Computed values

Task: estimate the r²SCAN+U+rVV10 result for monoclinic indium chromium fluoride (InCrF$_6$) [C2/m, No. 12].
Answer: nearest neighbours (Cr–F) 1.90 Å and nearest neighbours (In–F) 2.06 Å

Q: What does r²SCAN+U give for tetragonal Ba$_{10}$NiTi$_8$NbO$_{30}$ [I4/mmm, No. 139]?
A: The nearest neighbours (Ti–O) is 1.82 Å, the nearest neighbours (Nb–O) is 1.99 Å, the nearest neighbours (Ni–O) is 2.00 Å and the nearest neighbours (Ba–O) is 2.82 Å.

Task: estimate the r2SCAN result for triclinic In-Ga-Sn compound In$_2$Ga$_3$Sn$_2$ [P-1, No. 2].
Answer: nearest neighbours (Ga–Ga) 2.66 Å, nearest neighbours (Ga–Sn) 2.76 Å and nearest neighbours (In–Ga) 2.82 Å

Q: What does r²SCAN+rVV10 give for orthorhombic Ra₃CeSe₇ [Imm2]?
A: The nearest neighbours (Se–Se) is 2.38 Å, the nearest neighbours (Ce–Se) is 2.92 Å and the nearest neighbours (Ra–Se) is 3.32 Å.